Calculations on an O atom (bonded to 1 In and 3 Zn; 3.22 Å from the defect) at interstitial H (charge +1; as a hydroxyl; nearest metals Ga at 2.5 Å, Zn at 2.5 Å, Zn at 2.7 Å, Ga at 2.7 Å and Ga at 2.8 Å) in amorphous InGaZnO4 with r2SCAN (remark: not checked against measurements; a learned potential made the glass; includes a lasting rearrangement of the glass; without the cell's charged background, about 0.2 eV higher per unit of positive charge; with the core hole its sign may differ) yield an O 1s binding energy shift in the initial-state approximation, relative to the O mean in the pristine film of -0.09 eV and an initial-state oxygen 1s core-electron binding energy minus that of the same atom without the defect of -0.41 eV.